Computed values

According to TASK, Cu5Ge (P2/m) has a DOS within ~0.4 eV of E_F of 0.282 states/eV per atom.

According to r2SCAN+rVV10, NiFe2Ti3 (P4/mmm) has a V/N of 13 Å³ per atom.

According to HSE12s, ordered Ba0.5Sr0.5F (R-3m) (ε_biax = +1.5% in the (0001) plane) (remark: without LO-TO splitting) has a highest optical phonon frequency at Γ of 281 cm-1.

At the GGA-PBEsol level, Cs2N3I (P4/mbm) shows a V/N of 29 Å³ per atom.

At the HSE level, NiW (Cmcm) shows a heat of formation of 0.2 eV per atom.

At the LDA level, rutile VO2 (P42/mnm) shows a magnetic moment of 0.3 μ_B/atom.

At the GGA-PBEsol level, Pt3Ir (P4/mmm) shows a ρ(300 K) of 11 μΩ-cm.

At the r²SCAN level, Pd2Nb (Cmcm) shows a heat of formation of -0.4 eV per atom.

According to r²SCAN, In7PSb6 (I-4m2) has a volumetric mass density of 5.501 g/cm^3, a mean nearest-neighbour distance of 2.788 angstrom, an a of 4.584 angstrom, a c-axis length of 44.98 angstrom and a ⟨d_NN⟩ (In site, 4-fold coordination) of 2.800 angstrom.

At the GGA-PBEsol level, Ga5CoZr (P4/mmm) shows a V/N of 16 Å³ per atom.

According to GGA-PBEsol, ZrBi2ZnO6 (R3) has a V/N of 14 Å³ per atom.

According to PET-OMAD-S (machine-learned potential), L11 CuPt (R-3m) ((11-20) biaxial strain, ε_∥ = +4.5%, ε_⊥ = 0) has an energy relative to the unstrained structure of 68.70 meV per atom and a direction-averaged in-plane stress σ_ip (positive for tension) of 16.52 GPa.